Computed values

We ran DFT (r2SCAN) on Ta6MnIn (Pm-3) and found that its Curie point temperature is 791 K, its magnetic ordering temperature in the mean-field approximation is 917 K, its Curie–Weiss temperature is 917 K and its bandwidth of the spin-wave dispersion is 209 meV. We ran DFT (r2SCAN) on RhPt3 (P4/mmm, no. 123) and found that its Curie point temperature is 405 K. We ran r2SCAN+U on EuRh2Ge2 (I4/mmm, no. 139) and found that its Curie point temperature is 6.7 K, its magnetic ordering temperature in the mean-field approximation is 9.0 K, its Curie–Weiss temperature is 9.0 K and its bandwidth of the spin-wave dispersion is 1.5 meV. As measured, EuRh2Ge2 (I4/mmm) has a Curie-Weiss temperature of 13 K. When Mn2ScInO6 (R3, no. 146) is calculated with DFT (r2SCAN), the Curie point temperature is 88 K, the magnetic ordering temperature in the mean-field approximation is 146 K, the Curie–Weiss temperature is 130 K, the bandwidth of the spin-wave dispersion is 44 meV, the spin wave stiffness parameter Dsw is 28 meV Å² and the exchange stiffness A is 0.81 pJ/m. We ran DFT (r2SCAN) on VPd3Pt2 (Cmmm) and found that its Curie point temperature is 251 K, its magnetic ordering temperature in the mean-field approximation is 302 K, its Curie–Weiss temperature is 302 K and its bandwidth of the spin-wave dispersion is 264 meV. When Sc6Fe2Ag (Immm, no. 71) is calculated with DFT (r2SCAN), the Curie point temperature is 495 K. When BiNi2ScO6 (R3) is calculated with DFT (r2SCAN), the Curie point temperature is 116 K, the magnetic ordering temperature in the mean-field approximation is 160 K, the Curie–Weiss temperature is -163 K and the bandwidth of the spin-wave dispersion is 46 meV. When MnRhSnO6 (P42nm) is calculated with DFT (r2SCAN), the Curie point temperature is 99 K, the magnetic ordering temperature in the mean-field approximation is 176 K, the bandwidth of the spin-wave dispersion is 100 meV, the spin wave stiffness parameter Dsw is 167 meV Å² and the exchange stiffness A is 1.4 pJ/m. When VMo3Ga2C2 (P3m1) is calculated with DFT (r2SCAN), the Curie point temperature is 79 K. We ran DFT (r2SCAN) on Ba3IrO7 (P4/mbm, no. 127) and found that its Curie point temperature is 22 K, its magnetic ordering temperature in the mean-field approximation is 27 K, its Curie–Weiss temperature is 27 K and its bandwidth of the spin-wave dispersion is 28 meV. We ran DFT (r2SCAN) on CuTi4Se8 (F-43m) and found that its Curie point temperature is 28 K, its spin wave stiffness parameter Dsw is 460 meV Å² and its exchange stiffness A is 0.41 pJ/m. We ran DFT (r2SCAN) on Y2Si (Pnma, no. 62) and found that its Curie point temperature is 591 K, its magnetic ordering temperature in the mean-field approximation is 967 K and its Curie–Weiss temperature is 958 K.